Calculations on In1 N3 Sc2 in Immm, orthorhombic (biaxial ε∥ = +0.8%, (010) plane) with r²SCAN yield a distance from nitrogen to the furthest atom in its first coordination sphere of 2.357 Å and a strain perpendicular to the (010) plane of -0.593 %.
Calculations on Al1 Ga1 N2 in Pmmn, orthorhombic (biaxial ε∥ = -2%, (100) plane) with r²SCAN yield a distance from nitrogen to the furthest atom in its first coordination sphere of 2.102 Å and a strain perpendicular to the (100) plane of 0.781 %.
With r2SCAN+D3(BJ), we obtain for C1 F5 N1 S2 in P-1, triclinic (external pressure of 4 GPa) a distance from nitrogen to the furthest atom in its first coordination sphere of 1.217 Å and a relative volume variation of -17.98 %.
Calculations on Cr4 N1 in Cmmm, orthorhombic with r²SCAN yield a distance from nitrogen to the furthest atom in its first coordination sphere of 1.931 Å.
With r²SCAN, we obtain for Ga2 N1 Sb1 in Pmc21, orthorhombic (external pressure of 8 GPa) a distance from nitrogen to the furthest atom in its first coordination sphere of 2.023 Å and a relative volume variation of -7.285 %.
With r²SCAN, we obtain for Al3 Ga1 N3 P1 in Amm2, orthorhombic (external pressure of 10 GPa) a distance from nitrogen to the furthest atom in its first coordination sphere of 1.984 Å and a relative volume variation of -5.508 %.
Calculations on Ga2 In1 N3 in Imm2, orthorhombic with PBEsol yield a distance from nitrogen to the furthest atom in its first coordination sphere of 2.153 Å.
Calculations on Ga1 In2 N4 Sc1 in Cm, monoclinic (biaxial ε∥ = +2%, (100) plane) with HSE06 yield a distance from nitrogen to the furthest atom in its first coordination sphere of 2.449 Å and a strain perpendicular to the (100) plane of -0.948 %.
Calculations on Ga2Al3N5 in Imm2 (at 15 GPa) with r²SCAN yield a distance from nitrogen to the furthest atom in its first coordination sphere of 1.921 Å and a relative volume variation of -6.189 %.
Calculations on arsenopyrite-type iridium pernitride (-0.75% [100] uniaxial strain) with HSE06 yield a distance from nitrogen to the furthest atom in its first coordination sphere of 1.414 Å and a mean lateral strain ε_lat of 0.126 %.
With HSE06, we obtain for Al1 In2 N4 Sc1 in Cmmm, orthorhombic (external pressure of 3 GPa) a distance from nitrogen to the furthest atom in its first coordination sphere of 2.354 Å and a relative volume variation of -1.347 %.
With r²SCAN, we obtain for In1 N2 Sc1 in Pmmn, orthorhombic (external pressure of 6 GPa) a distance from nitrogen to the furthest atom in its first coordination sphere of 2.314 Å and a relative volume variation of -2.810 %.
Calculations on N3 Sc2 Zr1 in Immm, orthorhombic with r²SCAN yield a distance from nitrogen to the furthest atom in its first coordination sphere of 2.273 Å.
With r²SCAN, we obtain for AlB2N3 in P3m1 (+0.5% uniaxial strain along [11-20]) (remark: doubtful: a label or description may not fit the structure that was computed) a distance from nitrogen to the furthest atom in its first coordination sphere of 1.683 Å.
Calculations on Al2 Ga1 In1 N4 in C2/m, monoclinic (external pressure of 12 GPa) with HSE06 yield a distance from nitrogen to the furthest atom in its first coordination sphere of 2.201 Å and a relative volume variation of -4.417 %.
Calculations on Y2ScInN4 in Cmmm (+2.4% biaxial strain in the (001) plane) with r²SCAN yield a distance from nitrogen to the furthest atom in its first coordination sphere of 2.571 Å and a strain perpendicular to the (001) plane of -1.106 %.
Calculations on C1 Ga3 Ge1 N3 in Pm, monoclinic (external pressure of 3 GPa) with r²SCAN yield a distance from nitrogen to the furthest atom in its first coordination sphere of 1.970 Å and a relative volume variation of -1.494 %.
With r2SCAN+rVV10, we obtain for AlB3N4 in Pm (-0.5% uniaxial strain along [001]) a distance from nitrogen to the furthest atom in its first coordination sphere of 1.628 Å and a mean lateral strain ε_lat of 0.050 %.
Calculations on In2 N4 Sc1 Y1 in Pmm2, orthorhombic (-2% [001] uniaxial strain) with r²SCAN yield a distance from nitrogen to the furthest atom in its first coordination sphere of 2.396 Å and a mean lateral strain ε_lat of 0.477 %.
With r²SCAN, we obtain for Al3 N4 Sc1 in Pm, monoclinic (biaxial ε∥ = +2%, (100) plane) a distance from nitrogen to the furthest atom in its first coordination sphere of 2.164 Å and a strain perpendicular to the (100) plane of -2.024 %.